Simulation summary

Calculations on orthorhombic CrVO4 [Cmcm] with HSE06, on the structure from r²SCAN yield an ion-clamped dielectric constant of 4.64.